Simulation summary

rev-vdW-DF2 predicts that AlI₃ on the Al/Ir-terminated (110) surface of IrAl has a shortest bond from adsorbate Al to surface Ir of 2.40 Å, a shortest bond from adsorbate Al to surface Al of 3.15 Å, a shortest bond from adsorbate I to surface Ir of 2.77 Å, a shortest bond from adsorbate I to surface Al of 3.22 Å and a longest Al-I bond length within the adsorbate of 2.93 Å.